Calculated properties

Within r2SCAN+rVV10, the reaction Si-Si + HBr → Si-Br + H-Si of one molecule with one Si-Si bond in amorphous Si:H at 10 at.% H concentration (cell composition H12Si108) (at one 2.33 Å bond picked for a low transition state, with the attacked Si bonded to 4 Si, and the leaving Si to 4 Si at angles of 89°, 111° and 134° to the bond, at the transition state) (remark: a learned potential made the glass; other bonds change too; the attacked bond doesn't fully break) is found to have a magnitude of the imaginary frequency with all other glass atoms fixed of 354 cm^-1, a Si···Si separation between the attacked centre and the departing atom of 2.51 Å, an interatomic distance from the attacked Si center to the Br of the reacting molecule of 3.19 Å, a distance d(Br–H) between the molecule's Br and the H being transferred of 2.02 Å and a Si(leaving)–H(transferred) distance of 1.76 Å.
the loss of CO from Mn(NH2)(CO)3 to give Mn(NH2)(CO)2 in the gas phase was studied in ωB97M-V//ωB97X-D3(BJ) (remark: not checked against measurements; unsure, as CCSD(T) disagrees; a ground state's spin is unsure), where its bond dissociation energy (BDE) at 0 K equals 0.83 eV.
Within r2SCAN ΔSCF, the copper-gallium pair (Cu_i–Ga_Si) in alpha-quartz SiO2 (charge 0, atom: Ga with 4 O at 1.77 to 1.87 Å, part of the defect) (remark: such values missed their lab check, which had only other elements) is found to have a Ga 2p XPS chemical shift vs. Ga on the Si site (q = -1) of 1.42 eV, a Ga 2p initial-state CLS vs. Ga_Si (q = -1) of 1.47 eV and a core-hole screening contribution to the Ga 2p binding-energy shift with respect to substitutional Ga_Si with charge -1 of -0.05 eV.
Within PBEsol on HSE06 geometries, a nickel dopant on a zirconium site (NiZr) in monoclinic ZrO2 (charge +1, spin 1/2, about C1 symmetry, nucleus: Zr with 7 O at 2.04 to 2.26 Å, 4.23 Å from the atom with the most spin) (remark: hardly checked against measurements for such a metal; a lower, rearranged state exists; the isotropic part is numerically unsure by about 3 MHz; the isotropic part lacks core polarization) is found to have an isotropic ⁹¹Zr HFCC of -0.17 MHz.
Σ3 (112)[1-10] symmetric tilt grain-boundary diffusion of interstitial N in CsCl-type RuAl was studied in RPBE (remark: not checked against measurements), where its defect formation energy at the boundary minus that of the same defect in bulk RuAl equals -0.96 eV.
Within DFT-HSE06, a cobalt dopant on an aluminum site (CoAl) in alpha-Al2O3 (#167) (charge -1, spin 3/2, about C3 symmetry, nucleus: Co with 6 O at 1.97 to 2.14 Å, part of the defect and with the most spin) (remark: transition-metal guests' couplings missed their lab check; the orbital term is left out, and may be large) is found to have a ⁵⁹Co principal hyperfine coupling constant (smallest in magnitude) of -113 MHz, a ⁵⁹Co HFC principal value A_ii of intermediate magnitude of -185 MHz, a largest-magnitude ⁵⁹Co principal HFCC A_ii of -185 MHz and a core contribution to the ⁵⁹Co Fermi-contact hyperfine constant of -230 MHz.
BAs (F-43m) with Te on 6.25% of the As sites (2.3×10²¹ cm⁻³) (periodic array of neutral dopants, at the undoped r2SCAN lattice, no spin-orbit coupling) was studied in HSE06 on r2SCAN geometries (remark: this method missed its lab check), where its m*_e,opt of the undoped host in the RBA at matched carrier density equals 0.392 m_e and its unscreened intraband plasma energy ħω_p of the dopant-free host with the Fermi level rigidly shifted to the same electron density equals 2.83 eV.
ferroelectric orthorhombic (Pca2_1) Hf0.5Zr0.5O2(111) sandwiched between short-circuited Pt(111) electrodes (6 cation planes thick, ordered alloy, fcc Pt strained to fit the film, abrupt single-domain model, polarization counted from cubic fluorite, with 1/2 N added for each outermost cation at its top interface, polarized away from the top interface) was studied in r2SCAN+rVV10 (remark: not checked against measurements; an electrode reconstructed), where its out-of-plane polarization P_z of the film's central structure, evaluated at zero field with cubic fluorite as the reference equals 26.2 μC/cm2, its electric flux density D at mid-thickness of the film equals 24.9 μC/cm2 and its out-of-plane strain ε_zz in the middle of the film (vs. bulk at the same in-plane lattice constants) equals 0.1 %.
Within DFT-r2SCAN, an O atom (bonded to 2 In and 2 Zn; 3.47 Å from the defect) at an O vacancy with one H 2.1 Å away (charge -1; as H on metal; the missing O was bonded to 3 In; the metals nearest to the vacant site are In at 1.8 Å, In at 2.1 Å, In at 2.5 Å, In at 3.7 Å and In at 3.7 Å) in a-InGaZnO (In:Ga:Zn = 3:1:2) (remark: such values missed their lab check; a learned potential made the glass; the structure isn't a minimum in HSE06; it may ionize in a larger cell; metals trap two of the electrons, and in HSE06 such forms are almost never as stable as charge +1) is found to have a ¹⁷O quadrupole coupling constant (C_Q) of -1.60 MHz and an asymmetry η_Q of the quadrupole coupling tensor of 0.74.
An O atom (bonded to 3 In and 1 Zn; 3.24 Å from the defect) at interstitial H (charge -1; as a hydroxyl; nearest metals Zn at 2.5 Å, In at 2.6 Å, In at 2.6 Å, Zn at 2.7 Å and In at 2.9 Å) in amorphous InZnO_x (In/Zn = 2/1) was studied in DFT-r2SCAN (remark: not checked against measurements; a learned potential made the glass; it may ionize in a larger cell; metals trap two of the electrons, and in HSE06 such forms are almost never as stable as charge +1; includes a lasting rearrangement of the glass; without the cell's charged background, about 0.2 eV higher per unit of positive charge; with the core hole its sign may differ), where its initial-state O 1s core-level shift (CLS) from the mean O binding energy in the defect-free film equals 0.25 eV and its change in the atom's initial-state O 1s binding energy on introducing the defect equals -0.12 eV.
Within PBEsol on HSE06 geometries, the nitrogen-nitrogen pair (NO–NO) in quartz-type GeO2 (charge -1, spin 1/2, about C1 symmetry, nucleus: N with 2 Ge at 1.81 Å, part of the defect and with the most spin) (remark: this charge is never the stable one) is found to have a ¹⁴N isotropic hyperfine coupling constant of 17.6 MHz, an axial part b of the ¹⁴N hyperfine interaction (A∥ = a_iso + 2b) of 33.9 MHz, a ¹⁴N nuclear quadrupole coupling constant of -3.27 MHz and a net unpaired spin inside the atomic Voronoi polyhedron of 0.738 electrons.
Within RPBE//rev-vdW-DF2, the reaction MoH2Cp2(g) + NH3(g) → MoN(s) + 25/6 C2H2(g) + 5/3 CH4(g) (remark: this method missed its lab check, putting depositions too far uphill) is found to have an electronic reaction energy ΔE_r of 6.14 eV, a reaction free energy ΔG(T = 200 °C, p_i = 1 bar for each gas) of 2.77 eV, a reaction free energy ΔG(T = 300 °C, p_i = 1 bar for each gas) of 2.14 eV and a reaction free energy ΔG(T = 400 °C, p_i = 1 bar for each gas) of 1.50 eV.
Within DFT-r2SCAN, As on Si's site next to Sc on Si's site in 4H-SiC (P63mc) (4H polytype, charge 0, on the Si site with 4 C at 1.89 to 1.90 Å and the Si site with 4 C at 1.88 to 1.89 Å) is found to have a Bader partial charge q on one carbon atom lying 1.2 Å from the defect center of -2.14 e, a C Bader charge averaged over 2 atoms located 2.5 Å from the center of the defect of -2.25 e, a C Bader charge averaged over 2 atoms located 2.6 Å from the center of the defect of -2.65 e, a Si Bader charge averaged over 2 atoms located 2.7 Å from the center of the defect of 2.74 e, a Bader partial charge q on one carbon atom lying 3.4 Å from the defect center of -2.27 e and a Bader partial charge q on one carbon atom lying 3.5 Å from the defect center of -2.65 e.
The vacancy-silicon pair (VAl–SiAl) in wurtzite AlN (charge -1, spin 1/2, about C1 symmetry, nucleus: Si with 4 N at 1.68 to 1.81 Å, part of the defect, 5.02 Å from the atom with the most spin) was studied in PBEsol on HSE06 geometries, where its net unpaired spin inside the atomic Voronoi polyhedron equals 0.000 electrons.
Within DFT-r2SCAN, a Ga atom (with a share of the trapped electrons; neighbours O at 1.88, 1.90 and 1.95 Å; nearest metal In at 2.70 Å; 4.09 Å from the defect) at interstitial H (charge -1; as a hydroxyl; nearest metals Ga at 2.3 Å, Ga at 2.5 Å, In at 2.6 Å, Ga at 2.6 Å and In at 2.9 Å) in amorphous InGaO_x (In/Ga = 1/1) (remark: a learned potential made the glass; metals trap two of the electrons, and in HSE06 such forms are almost never as stable as charge +1; includes a lasting rearrangement of the glass) is found to have a number of s electrons gained within the atom's sphere on introducing the defect of 0.07.
nitrogen on the oxygen site near the interface of a-Al2O3 on a-InGaZn4O7 (1.0 Å into the amorphous InGaZn4O7 from interface 1, at a site bonded to 1 Al + 2 Ga + 1 Zn) was studied in DFT-HSE06 (remark: one site in one model; a metastable level; the glass itself may hold the carrier; includes a wider rearrangement of the stack; this method missed its lab check; includes rebonding), where its vertical transition level relative to the a-InGaZn4O7 valence band maximum, q = +1 → +2 equals -0.18 eV, its Franck-Condon shift in the final state of the +1 → +2 charge transition equals 1.72 eV and its mass-weighted atomic displacement on charge capture or emission, ΔQ (+2/+1) equals 10.9 amu^½ Å.
Within a mean-field microkinetic model on r2SCAN+rVV10//rev-vdW-DF2 (worse than guessing on published processes), thermal ALD of TaN on N-terminated ε-TaN(10-11) from TaBr5, then NH3 (doses: 10 Pa for 2 s then 100 Pa for 10 s, with 5 s purges) (remark: this model missed its lab check; the model lacks some of a nitride's states, so a lack of growth may be false; no growth of TaN; that may be false, as this functional puts deposition too far uphill) is found to have a net per-cycle N growth at 400 °C of 0.00 atoms/nm² and a net per-cycle Ta growth at 400 °C of 0.00 atoms/nm².
interfacial Ge at coincident Ru(0001)/3C-SiC(111) (Si-terminated) (substituting on the most open Ru site, one solute atom per 0.76 nm², matched at 4:3 surface cells, rotated by 30°, SiC strained by 1.4% and 1.4%) was studied in DFT-r2SCAN (remark: not checked against measurements; an idealized interface, with no sites tried inside the SiC), where its energy change on moving the solute from a substitutional site in bulk Ru to the segregation site equals -0.67 eV.
Mo single atom + V_Te(top) in free-standing 1H-MoTe2 monolayer (where it lands from below) was studied in r2SCAN+rVV10, where its atoms-in-molecules (AIM) charge on Mo equals 0.37 e, its atomic moment of molybdenum by Hirshfeld analysis equals 0.00 μ_B, its N↑ − N↓ equals 0.0 μ_B, its d_min(Mo-Mo) equals 2.42 Å and its shortest Mo–Te interatomic distance equals 2.76 Å.
The reaction Si-C + CH3OH → Si-OCH3 + H-C of one molecule with one Si-C bond in a-SiOC (9 at.% C, H-free, Si42C10O64 supercell) (at one 1.92 Å bond picked as typical, with the attacked Si bonded to 2 O and 2 C, and the leaving C to 4 Si at angles of 100°, 110° and 113° to the bond, at the transition state) was studied in r2SCAN+rVV10 (remark: the glass is a bond-switching model), where its magnitude of the imaginary frequency with all other glass atoms fixed equals 668 cm^-1, its Si–C distance (attacked atom to leaving atom) equals 2.34 Å, its interatomic distance from the attacked Si center to the O of the reacting molecule equals 1.71 Å, its distance d(O–H) between the molecule's O and the H being transferred equals 1.34 Å and its C(leaving)–H(transferred) distance equals 1.25 Å.
Within LAK on r2SCAN geometries, an O atom (bonded to 3 In and 1 Zn at 2.02 to 2.18 Å) in amorphous In-Ga-Zn oxide (In:Ga:Zn = 4:1:1) (defect-free, quenched sample 5) (remark: such values missed their lab check; a learned potential made the glass) is found to have a ¹⁷O quadrupole coupling constant (C_Q) of -2.56 MHz.
Within CCSD(T)//ωB97X-D3(BJ), the gas-phase dissociative electron attachment e⁻ + SiMe3(iBu) → SiMe2(iBu) + CH3⁻ (remark: not checked against measurements) is found to have a thermodynamic threshold (T = 0 K) of 3.85 eV.
Within one-shot HSE06 on r2SCAN+rVV10 orbitals and geometries, an isolated (0001)-oriented La2O3 film with 4 cation layers, taken from the hexagonal P-3m1 structure (indexed on a 3.9 × 3.9 × 6.1 Å cell, 2×2 cell, with 1 × (3 O replaced by 2 N) on each face per 53 Å² cell) (remark: not checked against measurements; the k-mesh can miss a band edge) is found to have an average ionization potential of the two surfaces of 4.64 eV, an E_ea averaged over the two sides of 1.91 eV and a calculated band gap (counting any surface states) of 2.7 eV.
Mg on Zn's site next to a vacancy of O in wurtzite ZnO (P63mc) (net spin 0 μB at charge +2 and 1 μB at charge +1) was studied in DD-r2SCAN (remark: one charge is never the lowest (negative U); the pair isn't bound at some charges), where its mass-weighted structural difference ΔQ = (Σ m_i ΔR_i²)^½ between charge states +2 and +1 equals 5.83 amu^½ Å and its maximum displacement of any atom between the q = +2 and q = +1 geometries equals 0.39 Å.
An In atom (bonded to 5 O at 2.08 to 2.21 Å) in amorphous In-Ga-Zn oxide (In:Ga:Zn = 2:1:3) (defect-free, quenched sample 7) was studied in LAK on r2SCAN geometries (remark: such values missed their lab check, which had only other elements; a learned potential made the glass), where its ¹¹⁵In NMR quadrupolar coupling parameter C_Q equals 214 MHz.
Within DFT-HSE06, oxygen vacancy in amorphous In–Al–Zn–O (In:Al:Zn = 3:1:2) (remark: a learned potential made the glass; probably too shallow; leaves out levels buried in the valence band; some of its traps are shallow in r2SCAN, and may ionise in a larger cell) is found to have a standard deviation over sites of the occupied Kohn-Sham defect level, charge 0 of 0.51 eV.
Within DD-PBE0 on HSE06 geometries, the selenium-gold pair (SeSi–AuSi) in diamond cubic Si (#227) (charge +1, spin 1, about C3v symmetry, nucleus: Si with 4 Si at 2.35 to 2.36 Å, 7.71 Å from the atom with the most spin, mean of 6 alike) (remark: the ground state is unsure) is found to have a net unpaired spin inside the atomic Voronoi polyhedron of 0.016 electrons.
Within DFT-r2SCAN, an O atom (bonded to 1 In, 1 Ga and 1 Zn; 3.37 Å from the defect) at an O vacancy (charge +2; the missing O was bonded to 1 Ga and 2 Zn; nearest metals Zn at 2.4 Å, Zn at 2.5 Å, Ga at 3.0 Å, Zn at 3.1 Å and Ga at 3.3 Å) in a-InGaZnO (In:Ga:Zn = 1:1:2) (remark: such values missed their lab check; a learned potential made the glass) is found to have a ¹⁷O quadrupole coupling constant (C_Q) of 4.69 MHz and an asymmetry η_Q of the quadrupole coupling tensor of 0.79.
Within r2SCAN+rVV10, the band of the symmetric Mo-C stretch of CH bonded to two C and two Mo (mixed with the skeletal bend at CH bonded to two C and two Mo; Mo-C stretch of CH bonded to two C and Mo; one mode per cell) at the reacting site before the step C5H5* + H* → CpH (earlier: CpH dissociates at a bond to H) on bare molybdenum (110) substrate (1.1 nm² cell) (remark: not checked against measurements) is found to have a per-cell infrared absorption intensity for light polarized normal to the surface of 0.1 km/mol.
Within DFT-PBEsol, the 16-formula-unit anatase TiO2 cell containing 1 substitutional Pb_Ti and 2 interstitial H_i (lowest arrangement found, stress-free, space group C2, the ideal anatase cell's axes a ≤ b, single domain at 0 K and fixed strain) (remark: the same calculation in r2SCAN+rVV10 missed its lab check) is found to have a lowest principal static dielectric constant of 29.7, an intermediate principal value of the static permittivity tensor of 45.1 and a largest eigenvalue of the static dielectric tensor of 47.9.
Within DFT-r2SCAN, vacancy-mediated migration of yttrium in Ta2AlC (#194) (starting from Y on Al's site and a vacancy of Al, whose lowest pair has Y moved to Ta's site) (remark: this method missed its lab check; an upper bound; diffusion in real samples may be far faster) is found to have an activation energy of diffusion with equilibrium vacancies, referenced to bulk Al of 3.74 eV.
Within DFT-HSE06, the nitrogen-calcium pair (NO–CaY) in cubic Y2O3 (charge +1, spin 1/2, on the Y site with 6 O at a mean 2.28 Å, about C1 symmetry, nucleus: Y with 6 O at 2.24 to 2.35 Å, 5.01 Å from the atom with the most spin) (remark: the isotropic part lacks core polarization) is found to have a ⁸⁹Y isotropic hyperfine coupling constant of -1.64 MHz and an axial component b of the ⁸⁹Y hyperfine tensor (where A∥ = a + 2b) of -0.18 MHz.